Calculations on the band of the Mo-Cl stretch of Cl bonded to Mo (mixed with the skeletal bend at Mo bonded to Cl, two O and Si; one mode per cell) at the reacting site after the step Si-H* + MoO2Cl2 → Si-MoO2Cl* + HCl on H-passivated Si(111) surface with one H bonded to each top-layer Si (cell area 1.2 nm²) with rev-vdW-DF2 (remark: the product may have lower forms) yield a harmonic frequency of 429 1/cm.